Calculations on NiMn2Zn in P4/mmm with PBEsol yield a longitudinal wave velocity of the polycrystalline aggregate of 5.412 km s⁻¹, a transverse acoustic velocity vT in polycrystalline form of 2.826 km s⁻¹ and a ΘD (elastic) of 408.0 K.
Calculations on wurtzite aluminum nitride with PBEsol yield a longitudinal wave velocity of the polycrystalline aggregate of 10.55 km s⁻¹, a transverse acoustic velocity vT in polycrystalline form of 6.069 km s⁻¹ and a ΘD (elastic) of 917.5 K. In the lab, it shows a longitudinal speed of sound of 10.4 km/s, a transverse speed of sound of 6280 m/s (ceramic) and a Debye temperature of 950 K.
Calculations on rock-salt HfN in Fm-3m with PBEsol yield a longitudinal wave velocity of the polycrystalline aggregate of 6.062 km s⁻¹, a transverse acoustic velocity vT in polycrystalline form of 3.458 km s⁻¹ and a ΘD (elastic) of 509.7 K. Experimentally, it has a Debye temperature of 421 K (B1, calorimetric, computed per mole of metal atoms, not per mole of all atoms, low-temperature specific heat).
With PET-MAD-S 1.6 (machine-learned potential), we obtain for BaSrSn6 in Fm-3m a longitudinal wave velocity of the polycrystalline aggregate of 3.188 km s⁻¹, a transverse acoustic velocity vT in polycrystalline form of 1.711 km s⁻¹ and a ΘD (elastic) of 183.6 K.